Computed values

| compound | symmetry | functional | remark | longitudinal speed of sound in a polycrystal [km/s] | transverse speed of sound in a polycrystal [km/s] | elastic Debye temperature [K] |
|---|---|---|---|---|---|---|
| MnPd7 | Fm-3m | PBEsol | not the ground state | 4.897 | 2.326 | 319.6 |